First-principles data

Si0.5Ge0.5(100)-2×1 with one H saturating the dangling bond of each dimer atom, etch step (*Ge)2(*SiH)Ge• + XeF2(g) → (*Ge)2(*SiH)GeF + XeF(g) (the dangling bond taking F from XeF2), cell area 1.22 nm² / RPBE//r²SCAN+rVV10 (remark: not checked against measurements; one random arrangement of the alloy) / adsorption energy before reaction (negative if bound) 0.13 eV
surface-hydroxylated (0001) α-Al2O3 (areal density of bridging OH = 15.3 nm⁻²), S atom (in a molecule with no bond to the surface; bonded to H and C; accepting an H bond from O, donating an H bond to O) of intact adsorbed PhSH, areal coverage of 0.73 per square nanometer / r²SCAN+rVV10 / bond length S-H 1.35 Å / bond length S-C 1.77 Å / hydrogen-bond length from H to its acceptor (accepted from O) 2.46 Å / hydrogen-bond length from H to its acceptor (donated to O) 2.16 Å / height above the adsorbate-free surface's top heavy atom 3.0 Å
zinc-blende gallium monophosphide, antisite Ga on the P sublattice, ground-state structure at each charge state q / HSE (remark: the spin is unsure; not checked against measurements) / transition level above the valence band top at a hydrostatic volume change of -1.5% (0/-1) 0.839 eV / transition level above the valence band top at a hydrostatic volume change of +1.5% (0/-1) 0.844 eV / transition level above the valence band top at -2% biaxial strain in the (001) plane in the most favourable orientation (0/-1) 0.812 eV / transition level above the valence band top at +2% biaxial strain in the (001) plane in the most favourable orientation (0/-1) 0.699 eV / transition level above the valence band top at -1% strain under uniaxial stress along [110] in the most favourable orientation (0/-1) 0.753 eV / transition level above the valence band top at +1% strain under uniaxial stress along [110] in the most favourable orientation (0/-1) 0.831 eV
amorphous In-Ga-O with In:Ga = 2:1, O atom (bonded to 3 In and 1 Ga; 2.70 Å from the defect) at interstitial H (charge +1; as a hydroxyl; nearest metals In at 2.5 Å, In at 2.5 Å, In at 2.6 Å, In at 2.9 Å and Ga at 3.0 Å) / LAK on r²SCAN geometries (remark: such values missed their lab check; a learned potential made the glass; the sign means little, as η is near 1) / quadrupole coupling C_Q of ¹⁷O -2.28 MHz